Computed values

r²SCAN run on TiMnRh2 (Fm-3m) finished: log moment slope with log volume = 0.29, hydrostatic bulk modulus = 197 GPa
HSE run on BaZnPb (P63/mmc) finished: calculated band gap with spin-orbit coupling = 0.00 eV
r²SCAN+rVV10 run on FeTaTe2 (P21/c) finished: net magnetic moment = 0.50 μB per atom
r²SCAN+rVV10 run on BaSrCuZn (R3m) finished: volume = 34.5 Å³ per atom
r²SCAN run on La2PdCu3Sn4 (P-4m2) finished: density = 7.99 g/cm³
r²SCAN run on Nb2VAu (P4/mmm) (remark: metallic, and in good metals electrons carry most of the heat) finished: bulk over shear modulus = 5.14, longitudinal sound speed = 4.66 km/s, transverse sound speed = 1.83 km/s, mean sound speed = 2.07 km/s, Debye temperature = 241 K, minimum lattice thermal conductivity = 0.71 W/(m K)
r²SCAN run on SrCu2InS4 (I-42m) finished: mean Bader basin volume (Sr) = 18.1 Å³, mean Bader basin volume (Cu) = 15.2 Å³, mean Bader basin volume (In) = 16.8 Å³, mean Bader basin volume (S) = 25.5 Å³
r²SCAN+U run on NaCo(SO4)2 (C2/m) finished: electron density of states mass = 7.7 m_e, effective density of conduction states at 300 K = 5.4e+20 per cm³, distance to the next conduction band of its spin = 0.51 eV, hole mass = 3.7 m_e, hole density of states mass = 5.3 m_e, effective density of valence states at 300 K = 3.1e+20 per cm³
r²SCAN run on RhIrPdPt (R3m) finished: mean Bader charge (Rh) = 0.16 e, mean Bader charge (Ir) = -0.04 e, mean Bader charge (Pd) = 0.04 e, mean Bader charge (Pt) = -0.16 e
r²SCAN+rVV10 run on NaSnBrCl2 (P21/m) finished: formation energy = -1.39 eV per atom
r²SCAN run on Ni3Al2 (P4/mmm) finished: mean Bader charge (Ni) = -1.27 e, mean Bader charge (Al) = 1.91 e
r²SCAN run on CaIn5 (Immm) finished: unscreened plasma energy of free electrons = 6.48 eV, least unscreened plasma energy over polarisations = 6.25 eV, lowest plasmon = 11.33 eV, plasmonic quality −ε1/ε2 at 633 nm = 1.7, sunlight absorbed by an opaque piece = 17 %, daylight through a 10 nm film = 17 %
r²SCAN run on Ba2MgPd4Sn3 (P-4m2) finished: plasma frequency = 3.80 eV, rms Fermi velocity = 4.75 ×10⁵ m/s, resistivity times mean free path = 17.4 ×10⁻¹⁶ Ω m², lowest plasma frequency = 2.94 eV, highest plasma frequency = 4.16 eV, resistivity times mean free path along best axis = 14.4 ×10⁻¹⁶ Ω m²
r²SCAN run on Ca2Ni4RuGe3 (P-4m2) finished: mean Bader basin volume (Ca) = 12.7 Å³, mean Bader basin volume (Ni) = 14.9 Å³, mean Bader basin volume (Ru) = 19.0 Å³, mean Bader basin volume (Ge) = 18.5 Å³
r²SCAN run on BaMg4AuZn2 (R-3m) finished: electrons per atom (filled shells, Ba 5p) = 6.0, band centre from the Fermi level (filled shells, Ba 5p) = -14.05 eV, electrons per atom (filled shells, Au 5d) = 9.8, band centre from the Fermi level (filled shells, Au 5d) = -5.19 eV, electrons per atom (filled shells, Zn 3d) = 10, band centre from the Fermi level (filled shells, Zn 3d) = -7.34 eV
r²SCAN+rVV10 run on BaCa2MgTe4 (Cmcm) finished: mean Bader charge (Ba) = 1.44 e, mean Bader charge (Ca) = 1.48 e, mean Bader charge (Mg) = 1.61 e, mean Bader charge (Te) = -1.50 e
r²SCAN run on BaMg5Ga3 (Cmcm) finished: reflectance (450 nm) = 64 %, reflectance (550 nm) = 60 %, reflectance (633 nm) = 62 %, reflectance (650 nm) = 62 %
HSE run on Rb6ZnCoO5 (Cm) finished: sizes of the largest moments within atomic spheres (Co) = 2.41 μB, sizes of the largest moments within atomic spheres (O) = 0.17 μB
r²SCAN run on tremolite Ca2Mg5Si8O22(OH)2 finished: elastic constant (C44) = 83.0 GPa, elastic constant (C55) = 70.2 GPa, elastic constant (C66) = 49.3 GPa, elastic constant (C15) = -15.1 GPa, elastic constant (C25) = -7.8 GPa, elastic constant (C35) = -42.9 GPa
r²SCAN run on Ti5Ru6Ga (Immm) finished: resistivity times mean free path along worst axis = 26.2 ×10⁻¹⁶ Ω m²
r²SCAN run on MoCoAs (Pnma) finished: states at the Fermi level per eV per atom of its element (Mo 4d) = 0.49, states at the Fermi level per eV per atom of its element (Co 3d) = 0.24, states at the Fermi level per eV per atom of its element (As 4s) = 0.008, states at the Fermi level per eV per atom of its element (As 4p) = 0.041
r²SCAN run on La2(CN2)NCl (Cmmm) finished: hole mass (along c) = 0.73 m_e, hole mass (along b) = 2.6 m_e, hole mass (along a) = 4.0 m_e
r²SCAN run on Sc2GeS4 (Pnma) finished: electron density of states mass = 1.3 m_e, effective density of conduction states at 300 K = 3.9e+19 per cm³, distance to the next conduction band = 0.00 eV, hole mass = 0.60 m_e, hole density of states mass = 0.64 m_e, effective density of valence states at 300 K = 1.3e+19 per cm³
r²SCAN run on W2O3(PO4)2 (P21/m) finished: volume = 12.9 Å³ per atom